Simulation summary

According to PBEsol, lead zirconium titanium oxide (Pb2ZrTiO6) in Pm, monoclinic (remark: doubtful: the cell and its end members may not have kept one structure) has an energy of mixing from PbTiO3 and PbZrO3 in the P21/m structure of 46.00 meV/atom.